Crystal, Case, Theory, Remark, "E_vac(modified) − E_vac(unmodified), each relative to the potential deep in the slab [eV]"
amorphous InGaZnO₄ with 3.4 HBr nm⁻² adsorbed on the clean surface, 1.16 nm² surface cell, rev-vdW-DF2//r2SCAN+rVV10, "a rebuilt layer, which a real surface needn't reach; one patch of a glass that a learned potential made", -0.39